Calculated properties

Crystal	Space group	Functional	Result
Ba₂Zn₂TiN₄	P4₂/mcm, no. 132	r2SCAN+rVV10	formation energy per atom -0.83 eV/atom
Tl₂Cd₃PoTe₃	P3̄m1, no. 164	r2SCAN+rVV10	modulus of elasticity in shear 11 GPa; elastic modulus 30 GPa
Tl2AlF5	P4/mmm	HSE06	calculated E_gap 4.91 eV
SrCo₂O₃	Cmcm, no. 63	r2SCAN+U	mean atomic volume 12.6 Å³/atom
LiPt₂In	I4/mmm, no. 139	r2SCAN	magnetic moment 0.00 Bohr magnetons per atom
HfNbMo	P4₁22, no. 91	PBE	magnetic moment 0.00 Bohr magnetons per atom
Li₂PdI₆	P3̄1m, no. 162	r2SCAN+rVV10	formation energy per atom -0.68 eV/atom
Pb₂InBr₃Cl₂	I4cm, no. 108	r2SCAN+rVV10	mean atomic volume 29.2 Å³/atom